Computed values

With HSE06 ΔSCF on r2SCAN+rVV10 geometries, we obtain for a C atom (in a molecule with no bond to the surface; bonded to 3 H and C; one of 2 alike) of intact adsorbed iPrOH on hydroxyl-terminated α-Al2O3(0001) at a bridging OH coverage of 15.3 nm⁻² (areal coverage of 0.73 per square nanometer) a C 1s binding energy (referenced to the vacuum level of the adsorbate-free surface, calibrated to one measured line) of 289.62 eV.
Calculations on a C atom (in C6H18N3Si; bonded to 3 H and N; C-N 1.47 Å; one of 5 alike) of reacted SiH(NMe2)3 (split into C6H18N3Si (on Rh) and H (on Rh)) on pristine Rh(111) (areal coverage of 1.01 per square nanometer) with r2SCAN ΔSCF on r2SCAN+rVV10 geometries (remark: its lab check passed, but had no case like this; other products may be lower) yield a C 1s core-electron binding energy (CEBE) from EF on a scale anchored to one measured line of 285.52 eV.
Calculations on a C atom (bonded to 3 H and Al) of intact adsorbed AlMe2Cl on clean m-HfO2(-111) (areal coverage of 0.76 per square nanometer) with HSE06 ΔSCF on r2SCAN+rVV10 geometries (remark: its lab check passed, but had no case like this) yield a C 1s binding energy (referenced to the vacuum level of the adsorbate-free surface, calibrated to one measured line) of 288.51 eV.
With HSE06 ΔSCF on r2SCAN+rVV10 geometries, we obtain for a C atom (in C2H7AlN; bonded to 3 H and C) of the adsorbed product of the step N-AlEt2* + NH3 → N-AlEt(NH2)* + C2H6 (earlier: AlEt3 monomer binds at N-H and loses Et as C2H6) on β-Si3N4(0001) surface with 6.0 NH2 and 6.0 NH groups per nm² (areal coverage of 0.67 per square nanometer) (remark: its lab check passed, but had no case like this; the product may have lower forms) a C 1s binding energy (referenced to the vacuum level of the adsorbate-free surface, calibrated to one measured line) of 289.02 eV.
With PBEsol ΔSCF on r2SCAN+rVV10 geometries, we obtain for a C atom (in C4H10AlO; bonded to 3 H and Al) of reacted AlMe2(OiPr) (split into C4H10AlO (on Ru) and CH4 (with H from the slab, with no bond to the surface)) on Ru(0001) slab with H adatoms in threefold fcc sites at full monolayer coverage (areal coverage of 0.99 per square nanometer) (remark: its lab check passed, but had no case like this; other products may be lower) a C 1s core-electron binding energy (CEBE) from EF on a scale anchored to one measured line of 283.41 eV.
Calculations on a C atom (in C8H21HfN2O; bonded to 3 H and C; one of 4 alike) of the adsorbed product of the step O-Hf(NEt2)3* + H2O → O-Hf(NEt2)2(OH)* + HNEt2 (earlier: Hf(NEt2)4 binds at O-H and loses NEt2 as HNEt2) on α-cristobalite SiO2(101) with 4.9 single silanols per nm² (coverage 0.61 per nm²) with r2SCAN ΔSCF on r2SCAN+rVV10 geometries (remark: its lab check passed, but had no case like this; the product may have lower forms) yield a C 1s binding energy (referenced to the vacuum level of the adsorbate-free surface, calibrated to one measured line) of 289.94 eV.
Calculations on a C atom (bonded to 2 H and 2 C) of intact adsorbed EtCOOH on pristine Mo(110) (areal coverage of 0.89 per square nanometer) with r2SCAN ΔSCF on r2SCAN+rVV10 geometries (remark: its lab check passed, but had no case like this) yield a C 1s core-electron binding energy (CEBE) from EF on a scale anchored to one measured line of 285.24 eV.
Calculations on a C atom (in CH3; bonded to 3 H, and to Si of the surface) of reacted InMe3 (split into C2H6ClIn (with Cl from the slab, with no bond to the surface) and CH3 (on Si)) on chlorine-passivated Si(111) surface with one Cl per outermost Si atom (areal coverage of 0.87 per square nanometer) with HSE06 ΔSCF on r2SCAN+rVV10 geometries (remark: its lab check passed, but had no case like this; other products may be lower) yield a C 1s binding energy (referenced to the vacuum level of the adsorbate-free surface, calibrated to one measured line) of 288.87 eV.
With PBEsol ΔSCF on r2SCAN+rVV10 geometries, we obtain for a C atom (bonded to 2 H, O and C; one of 3 alike) of gaseous triethoxoantimony (Sb(OEt)3) (gas phase, single molecule) (remark: its lab check passed, but lacked some of these elements) a C 1s binding energy (referenced to the vacuum level, calibrated to one measured line) of 291.79 eV and a XPS chemical shift of C 1s vs. C bonded to 4 H in CH4(g) of 0.95 eV.
With PBEsol ΔSCF on r2SCAN+rVV10 geometries, we obtain for a C atom (bonded to H, N and C, and to Si of the surface) of intact adsorbed pyridine on bare NiSi (010) substrate (Pnma axes, b < a, c) (areal coverage of 0.89 per square nanometer) (remark: its lab check passed, but had no case like this; the thin slab distorts; the surface is metastable, as it has a lower form) a C 1s core-electron binding energy (CEBE) from EF on a scale anchored to one measured line of 285.32 eV.
With RPBE ΔSCF on r2SCAN+rVV10 geometries, we obtain for a C atom (bonded to H, O and 2 C) of intact adsorbed iPrOH on pristine Ir(111) (areal coverage of 0.98 per square nanometer) a C 1s core-electron binding energy (CEBE) from EF on a scale anchored to one measured line of 285.97 eV.
Calculations on a C atom (bonded to 2 H, C and S) of intact adsorbed HexSH on bare, unpassivated (100) TiN (areal coverage of 0.86 per square nanometer) with r2SCAN ΔSCF on r2SCAN+rVV10 geometries (remark: its lab check passed, but had no case like this; the hole is probably overscreened in this small cell) yield a C 1s core-electron binding energy (CEBE) from EF on a scale anchored to one measured line of 286.53 eV.
Calculations on a C atom (bonded to H and 2 O) of intact adsorbed HCOOH on a-InGaZnO4 (6.9 OH/nm²) (areal coverage of 0.86 per square nanometer) with HSE06 ΔSCF on r2SCAN+rVV10 geometries (remark: its lab check passed, but had no case like this; one small patch, and a learned potential made the glass; the surface is metastable, as it has a lower form; less sure, as electrons probably drifted into a level that the hole pulls down) yield a C 1s binding energy (referenced to the vacuum level of the adsorbate-free surface, calibrated to one measured line) of 294.43 eV.
Calculations on a C atom (bonded to 3 H and C) of gaseous butanethiol (BuSH) (isolated molecule) with RPBE ΔSCF on r2SCAN+rVV10 geometries yield a C 1s binding energy (referenced to the vacuum level, calibrated to one measured line) of 290.60 eV and a XPS chemical shift of C 1s vs. C bonded to 4 H in CH4(g) of -0.24 eV.
With PBEsol ΔSCF on r2SCAN+rVV10 geometries, we obtain for a C atom (bonded to 3 H and C, and to Ti of the surface) of intact adsorbed AlEt3 on clean (001) face of TiSi2 in the C54 structure (areal coverage of 0.64 per square nanometer) (remark: its lab check passed, but had no case like this; the thin slab distorts; the surface is metastable, as it has a lower form) a C 1s core-electron binding energy (CEBE) from EF on a scale anchored to one measured line of 284.89 eV.